Simulation summary

Q: What does LAK on r2SCAN geometries give for a Ga atom (bonded to 4 O at 1.81 to 1.90 Å) in amorphous indium gallium zinc oxide with an atomic ratio of In:Ga:Zn = 2:3:1 (pristine structure from quench run 8) (remark: such values missed their lab check; a learned potential made the glass)?
A: The C_Q(⁷¹Ga) is -20.2 MHz.

Task: estimate the r2SCAN with semicore states result for a Ga atom (bonded to 4 O at 1.83 to 1.85 Å) in amorphous indium gallium oxide with an atomic In:Ga ratio of 1:1 (pristine structure from quench run 5) (remark: such values missed their lab check; a learned potential made the glass).
Answer: C_Q(⁷¹Ga) -8.0 MHz

Task: estimate the r2SCAN result for a Ga atom (bonded to 5 O; 2.40 Å from the defect) at interstitial H (charge -1; as a hydroxyl; nearest metals Ga at 2.4 Å, Ga at 2.4 Å, Ga at 2.5 Å, In at 2.6 Å and Ga at 3.1 Å) in amorphous In-Ga oxide (In:Ga = 1:2) (remark: such values missed their lab check; a learned potential made the glass; metals trap two of the electrons, and in HSE06 such forms are almost never as stable as charge +1; includes a lasting rearrangement of the glass; the sign means little, as η is near 1).
Answer: C_Q(⁷¹Ga) -17.0 MHz and EFG tensor asymmetry 0.98

Task: estimate the r2SCAN result for a Ga atom (bonded to 5 O; 3.02 Å from the defect) at an O vacancy holding two H (charge 0; as two H on metals; the missing O was bonded to 3 Ga; nearest metals Ga at 1.6 Å, Ga at 2.0 Å, Ga at 2.1 Å, Ga at 3.0 Å and Ga at 3.6 Å) in a-Ga₂O₃ (remark: such values missed their lab check; a learned potential made the glass).
Answer: C_Q(⁷¹Ga) 20.9 MHz and EFG tensor asymmetry 0.33

Q: What does LAK on r2SCAN geometries give for a Ga atom (bonded to 4 O; 3.68 Å from the defect) at an O vacancy holding two H (charge 0; as two H on metals; the missing O was bonded to 3 Ga; nearest metals Ga at 1.9 Å, Ga at 2.1 Å, Ga at 2.6 Å, Ga at 3.0 Å and Ga at 3.4 Å) in amorphous Ga-Zn oxide (Ga:Zn = 5:1) (remark: such values missed their lab check; a learned potential made the glass)?
A: The C_Q(⁷¹Ga) is -18.1 MHz.

Q: What does HSE06 on r2SCAN geometries give for a Ga atom (with a share of the trapped electrons; neighbours O at 1.87, 1.89 and 2.07 Å; nearest metal Ga at 2.54 Å; 4.54 Å from the defect) at interstitial H (charge -1; as a hydroxyl; nearest metals Ga at 2.4 Å, Ga at 2.6 Å, Zn at 2.7 Å, Ga at 2.8 Å and Ga at 2.8 Å) in amorphous gallium zinc oxide with an atomic Ga:Zn ratio of 1:1 (remark: such values missed their lab check; a learned potential made the glass; metals trap two of the electrons)?
A: The C_Q(⁷¹Ga) is 27.2 MHz and the EFG tensor asymmetry is 0.75.

Q: What does LAK on r2SCAN geometries give for a Ga atom (bonded to 4 O; 3.44 Å from the defect) at interstitial H (charge -1; as H on metal; nearest metals Ga at 1.6 Å, Ga at 2.4 Å, Zn at 3.0 Å, Zn at 3.2 Å and Zn at 3.3 Å) in amorphous gallium zinc oxide with an atomic Ga:Zn ratio of 1:2 (remark: such values missed their lab check; a learned potential made the glass; usually not the lowest form at this charge; includes a lasting rearrangement of the glass)?
A: The C_Q(⁷¹Ga) is 27.6 MHz.

Task: estimate the r2SCAN result for a Ga atom (with a share of the trapped electrons; neighbours O at 1.93, 1.98, 2.03 and 2.31 Å; nearest metal In at 2.86 Å; 1.43 Å from the defect) at an O vacancy (charge 0; the missing O was bonded to 1 In and 2 Ga; nearest metals Ga at 1.4 Å, In at 1.7 Å, Ga at 2.6 Å, Ga at 3.5 Å and Ga at 3.5 Å) in amorphous indium gallium oxide with an atomic In:Ga ratio of 1:5 (remark: such values missed their lab check; a learned potential made the glass; includes a lasting rearrangement of the glass).
Answer: C_Q(⁷¹Ga) -23.6 MHz and EFG tensor asymmetry 0.47